Calculated properties

| compound | system | theory | remark | result |
|---|---|---|---|---|
| Cl loss from adsorbed Al(CH3)2Cl to give Al(CH3)2* and Cl* on the Al/Ir termination of IrAl(110) after preadsorption of 9.8 F atoms nm⁻² | simulation cell of 1.02 nm² in the surface plane | harmonic transition-state theory on r2SCAN+rVV10//rev-vdW-DF2 | the same calculation in rev-vdW-DF2 missed its lab check on clean surfaces' barriers; the surface itself rearranges; the layer rearranges into a higher form than its reference, and a lower one may exist; an adsorbed state may be short-lived; it may split as it lands; the layer has a lower arrangement that the search missed; the saddle has no imaginary mode on a rigid slab; the search may have missed a lower arrangement of the layer; may include a further rebuilding of the surface; may be too fast, as any rise to the separated fragments isn't counted | log10(k1/s⁻¹), forward step, T = 200 °C 11.6; log10(k1/s⁻¹), forward step, T = 300 °C 11.7; log10(k1/s⁻¹), forward step, T = 400 °C 11.7 |
| HI on the (0001) surface of ruthenium precovered with 2.0 CH2CHCHCH2 species per nm² | simulation cell of 1.02 nm² in the surface plane | rev-vdW-DF2 | this method missed its lab check on clean surfaces; an adsorbed state may be short-lived | ΔE_ads relative to the clean surface (positive = weaker adsorption) 0.06 eV |